First-principles data

tetragonal Fe₄IrPdGe₂ in P4̄m2 by rev-vdW-DF2 (remark: doubtful: it includes the strain energy of another functional's geometry) -> ΔE_f -0.09 eV per atom
Ba2CoCuN in P4/mmm by PBEsol -> volume 22.0 Å³/atom
trigonal AgAuNiSb in P3m1 by PET-OMat-S (machine-learned potential) -> ΔE_f 0.17 eV per atom
SiC in P3m1, -1% uniaxial strain along [1-100] by GFN1-xTB (tight binding) -> hole effective mass (harmonic mean over directions) 0.965 m0, strain-induced change in total energy 1.249 meV atom⁻¹, applied uniaxial stress (σ > 0 for tension) -3.544 GPa [experiment: unstrained SiC (alpha, wurtzite, P63mc): hole mass = 1 m_e (300 K)]